When Al2Ga2In3P7 in #119 is calculated with DFT-PBEsol (remark: doubtful), the εs is 12.7.

When AcLi2NaP2 in #164 (-4.5% biaxial strain in the (0001) plane, other dimensions held) is calculated with DFT-PBEsol (remark: doubtful), the εs is 23.9.

We ran DFT-PBEsol on ZnSe (+1.5% uniaxial strain along [001]) (remark: doubtful) and found that its εs is 10.4. Experiment gives unstrained ZnSe (zincblende, F-43m) a static permittivity of 9.2.

We ran DFT-PBEsol on ZnSc2GeN4 in #82 (+2.4% biaxial strain in the (110) plane) and found that its εs is 12.7.